DFT results

LAK gives an extra H atom at an interstitial site in a stack of monoclinic HfO₂(001) between Ti₃AlC(001) electrodes (in the electrode, 4.1 Å from interface 1, 7.5×10¹³ cm⁻²) (remark: one site in one model) a Bader charge of the H atom of -0.97 e.

r2SCAN gives a H atom occupying an O lattice site in alpha-tellurium(IV) oxide a Bader charge of the H atom (defect charge +1) of -0.29 e and a Bader charge of the H atom (defect charge -1) of -0.35 e.

r2SCAN gives a H atom occupying a C lattice site in tetraboron carbide (space group Cm, monoclinic) (site 2a, first coordination shell 4 × B, average site–B distance 1.56 Å) a Bader charge of the H atom (defect charge +1) of -0.72 e, a Bader charge of the H atom (defect charge 0) of -0.77 e and a Bader charge of the H atom (defect charge -1) of -0.62 e.

r2SCAN gives H on O's site in alpha-NbO2 (space group I41/a) (on the 16f site with 3 Nb neighbours at a mean 2.04 Å) a Bader charge of the H atom (defect charge +1) of -0.58 e.

r2SCAN gives a H atom occupying an O lattice site in α-beryllium monoxide (remark: may be far off, from a poor partition) a Bader charge of the H atom (defect charge +1) of -0.83 e and a Bader charge of the H atom (defect charge -1) of -1.05 e.

r2SCAN gives the H interstitial in 2H-aluminium nitride a Bader charge of the H atom (defect charge +1) of 0.24 e and a Bader charge of the H atom (defect charge -1) of -0.87 e.

r2SCAN predicts that the H interstitial in wurtzite zinc monoxide (space group P6₃mc, hexagonal) has a Bader charge of the H atom (defect charge +1) of 0.53 e.

r2SCAN gives H on As's site in cubic BAs (space group F-43m) (remark: this charge state isn't settled) a Bader charge of the H atom (defect charge +1) of -0.59 e and a Bader charge of the H atom (defect charge 0) of -0.60 e.

r2SCAN+rVV10 predicts that interstitial H in As2Se3 (space group C2/m) has a Bader charge of the H atom (defect charge +1) of -0.03 e and a Bader charge of the H atom (defect charge -1) of -0.03 e.

r2SCAN+rVV10 predicts that interstitial H in 2H-MoSe2 (space group P63/mmc) has a Bader charge of the H atom (defect charge +1) of -0.35 e, a Bader charge of the H atom (defect charge 0) of -0.31 e and a Bader charge of the H atom (defect charge -1) of -0.30 e.